1. Zn2Si2AsP3 [C2]: time-dependent r2SCAN main EELS peak energy (TDDFT) 17.5 eV
2. FeNiS$_{4}$ [P2$_{1}$/c, monoclinic]: time-dependent r2SCAN main EELS peak energy (TDDFT) 24.0 eV
3. Mn$_{4}$ZrCaSi$_{4}$ [P4/mmm, tetragonal]: time-dependent r2SCAN main EELS peak energy (TDDFT) 18.9 eV
4. holmium nickelate perovskite [Pnma, orthorhombic]: time-dependent LDA main EELS peak energy (TDDFT) 36.5 eV
5. CuRh$_{2}$Pr$_{2}$ [C2/c, monoclinic]: time-dependent r2SCAN main EELS peak energy (TDDFT) 30.8 eV
6. Ti2CuAl5 [Pbam]: time-dependent r2SCAN main EELS peak energy (TDDFT) 16.9 eV
7. AlNiMn [P6$_{3}$/mmc, hexagonal]: time-dependent r2SCAN main EELS peak energy (TDDFT) 19.4 eV
8. TiMnSe$_{4}$ [P-3m1, trigonal]: time-dependent r2SCAN main EELS peak energy (TDDFT) 19.9 eV